Heusler GaNbNi2 was studied in PBEsol (remark: without LO-TO splitting), where its highest optical phonon frequency at Γ equals 200 1/cm. Within rVV10, Sc2SiGeSe6 [R3] is found to have a theoretical minimum direct band gap of 1.268 eV. ordered Ga0.25Al0.75As0.5Sb0.5 [P3m1] was studied in r2SCAN, where its mean atomic volume equals 26.1 A^3/atom. AlCsH6NaRb [F-43m] (+1% biaxial strain in the (001) plane, other dimensions held) was studied in r2SCAN (remark: without LO-TO splitting), where its highest optical phonon frequency at Γ equals 1451 1/cm.